When a single Cr adatom on suspended single-layer 1H-MoS2 containing one S vacancy in its upper face, at 6% biaxial tension (where it lands from below) is calculated with r2SCAN+rVV10 (remark: this method missed its lab check), the z − z_mid, with z_mid the mid-plane of the sheet is -2.35 angstrom. When an oxygen–hafnium divacancy in m-HfO2 (on the O site with 3 Hf neighbours at a mean 2.08 Å, net spin 2 μB at charge +2 and 1 μB at charge +1) is calculated with DD-r2SCAN, the configuration-coordinate difference ΔQ between the q = +2 and q = +1 equilibrium geometries is 3.17 amu^½ Å and the largest shift in atomic position between the relaxed +2 and +1 charge states is 0.20 angstrom. When GaN (P63mc) at a doping level of 1.2×10²¹ cm⁻³ (2.78% substitution of Ga by Ti) (periodic array of neutral dopants, at the undoped r2SCAN lattice, site symmetry m, no spin-orbit coupling) is calculated with LAK on r2SCAN geometries (remark: the same calculation in HSE06 missed its lab check; another form is close in energy, and other methods may prefer it; dopant states pin the Fermi level, so the carrier count is an estimate), the computed change in Eg with doping (host-like valence edge to host-like conduction edge) is 0.111 eV. When a substitutional Cu impurity at the Y site in bixbyite Y2O3 (on the Y site with 6 O neighbours at a mean 2.28 Å, net spin 2 μB at charge 0 and 1 μB at charge -1, in a metastable form at charge -1) is calculated with HISS (remark: the host also self-traps holes; such values missed their lab check), the vertical emission energy for radiative capture of a hole by the defect in charge state -1 is 0.59 eV and the vertical valence-band-to-defect transition energy, initial charge 0 is 3.10 eV. We ran r2SCAN+rVV10 on the etch step (*N)2(*NH)SiF + HF(g) + HF(g) → (*N)2SiF2 + *NH2 + HF(g) (HF breaking the Si-N back bond (to *NH), with a second HF as the proton's relay) on a-Si3N4 surface model with 4.3 NH2 sites and 4.3 NH sites per nm² (at the Si that starts bonded to F at 1.61, N at 1.70, N at 1.78 and N at 1.82 Å, whose 1.70 Å bond breaks, 1.16 nm² cell) (remark: this method missed its lab check on barriers; a higher saddle may lie on the way; its edge-sharing tetrahedra may be unusually reactive; one patch of a glass that a learned potential made; one site of one small amorphous model; the path runs on past a lower adduct; the saddle covers only a later part of the step; the saddle covers only part of the step; the surface is metastable, as it has a lower form) and found that its reverse energy barrier ΔE‡ relative to an intermediate is 0.44 eV. When a Ti atom (bonded to 5 N at 1.93 to 2.14 Å; 2.3 Å from the defect's centre; 0.3 Å into the electrode from the electrode's outer plane) at an O vacancy (2.1 Å into the amorphous Al2O3 from the electrode's outer plane) in a stack of TiN(001)/a-Al2O3/TiN(001) MIM structure with 5.2 added oxygen atoms per nm² is calculated with PBEsol ΔSCF on r2SCAN geometries (remark: atoms' shifts narrowly missed their lab check; one small model of the interface; the stack has a lower, rebuilt form), the Ti 2p3/2 core-electron binding energy (CEBE) from the Fermi level, with one-line calibration to experiment is 455.68 eV, the Ti 2p BE shift vs. the mean BE inside the defect-free electrode is 0.19 eV, the initial-state contribution to the Ti 2p core-level shift relative to the mean line position inside the electrode without the defect is 0.12 eV and the final-state shift ΔE_final(Ti 2p) from the defect-free electrode-interior average is 0.07 eV. When a pair made of a substitutional Cl impurity at the C site and a substitutional As impurity at the Si site in 4H-SiC (on the hexagonal site of C and the hexagonal site of Si, net spin 1 μB at charge +1 and 0 μB at charge 0) is calculated with HSE06 (remark: depends on the cell's size; from an extrapolated curve; such barriers missed their lab check, and real ones can be far lower), the classical hole-capture energy barrier from the crossing of the configuration-coordinate curves, initial charge 0 is 2.05 eV. We ran rev-vdW-DF2 on adsorbed C atom on I-precovered Mo(110), I precoverage 6.2 × 10¹⁴ cm⁻² (1.12 nm² cell) and found that its Bader net charge Q_ads is -1.31 e, its Δφ on adsorption is -0.01 eV and its wavenumber of the stiffest harmonic adsorbate mode is 788 cm^-1. When the etch reaction ZnF2(s) + 2 Htfac(g) → Zn(tfac)2(g) + 2 HF(g) (tfac = trifluoroacetylacetonate) of bulk ZnF2 (P42/mnm) is calculated with ωB97M-V//r2SCAN+rVV10 (remark: only r2SCAN+rVV10 has a lab check's verdict), the net reaction energy per atom removed is 1.49 eV. We ran r2SCAN on a substitutional Hf impurity at the In site in wurtzite InN (charge +1) and found that its interatomic separation r(Hf-N) for the 4 N atoms closest to Hf is 2.07 angstrom and its spring constant along the Hf–N axis for each of the 4 nearest N atoms is 11.9 eV/Å². We ran r2SCAN molecular dynamics on one impact of a neutral 50 eV Ar atom on clean (100) surface of germanium with buckled dimers in a p(2×2) arrangement (incident along the normal, aimed at a point 0.1 Å from the middle of the widest gap between the top atoms, on a line that passes 1.88 Å from Ge 1.6 Å below the top and 0.26 Å from Ge 3.0 Å below the top, slab at 0 K, depths below the host's highest atom, negative above it) (remark: one trajectory, not a mean) and found that its projectile kinetic energy Ek at time 0.8 fs is 50.03 eV, its projectile kinetic energy Ek at time 5 fs is 50.00 eV, its projectile kinetic energy Ek at time 9.2 fs is 49.82 eV, its projectile kinetic energy Ek at time 13.4 fs is 49.07 eV, its projectile kinetic energy Ek at time 17.7 fs is 46.56 eV and its projectile kinetic energy Ek at time 22.1 fs is 39.93 eV. When the polar o-phase of Hf0.5Zr0.5O2 (Pca2₁) (clamped to the polar phase's (011) plane at +3% biaxial strain, in its own lowest orientation, one quasi-random Hf16Zr16O64 cell) is calculated with PBEsol (remark: not checked against measurements), the shortest pseudocubic lattice parameter is 5.046 angstrom, the intermediate pseudocubic lattice constant is 5.086 angstrom and the long-axis lattice parameter of the pseudocubic cell is 5.400 angstrom. When the Zn_Cu substitution at the CSL Σ5 (310)[001] symmetric tilt boundary in θ CuAl2 (most stable site, one solute atom per 0.91 nm²) is calculated with r2SCAN, the solute-to-nearest-Cu distance for the Zn solute is 2.33 angstrom, the solute-to-nearest-Al distance for the Zn solute is 2.48 angstrom, the Zn solute charge from Bader analysis is -1.29 e and the zinc solute atomic volume from Voronoi analysis is 13.4 Å^3. We ran HSE06 on a substitutional Tc impurity at the Zr site in monoclinic ZrO2 (charge -3, spin 1, about C1 symmetry) (remark: this charge is never the stable one; the ground state is unsure) and found that its total oxygen spin population is 0.28 electrons, its total technetium spin population is 1.87 electrons and its total zirconium spin population is -0.15 electrons. When an In atom (bonded to 6 O at 2.04 to 2.42 Å) in amorphous In-Zn oxide (In:Zn = 5:1) (defect-free, quenched sample 6) is calculated with LAK on r2SCAN geometries (remark: such values missed their lab check, which had only other elements; a learned potential made the glass), the ¹¹⁵In quadrupole coupling C_Q (eQV_zz/h) is -291 MHz. We ran optB88-vdW//rev-vdW-DF2 on CH3O on RuAl(110) with mixed Al/Ru termination (1.01 nm² cell) (remark: not checked against measurements; the surface itself rearranges) and found that its adlayer formation energy per adsorbate at 9.9 nm⁻², from CH4(g), H2O(g) and H2(g) is 0.37 eV, its adlayer formation energy per adsorbate at 10.9 nm⁻², from CH4(g), H2O(g) and H2(g) is 0.48 eV and its adlayer formation energy per adsorbate at 11.8 nm⁻², from CH4(g), H2O(g) and H2(g) is 0.62 eV.